DFT results

| compound | system | theory | remark | result |
|---|---|---|---|---|
| wurtzite GaN with 16.7% La on the cation sublattice | (0001) film at +1% biaxial strain, one quasi-random Ga40La8N48 cell, lowest unconstrained path found for polarization reversal in 48 formula units | DFT-r2SCAN | not checked against measurements | switching barrier 58.1 meV per formula unit |
| a free-standing (111) film of 5 cation layers cut from polar orthorhombic (Pca21) Hf0.5Zr0.5O2 | polar axis c, Hf and Zr in alternate planes, at +1.5% biaxial strain, with 1 × (OH⁻ added on the positive face and H⁺ added on the negative face) per 47 Å² cell | r2SCAN on r2SCAN+rVV10 geometries | not checked against measurements; sensitive to the arrangement of H | vacuum level at the polarization's positive face minus that at its negative face 0.69 eV |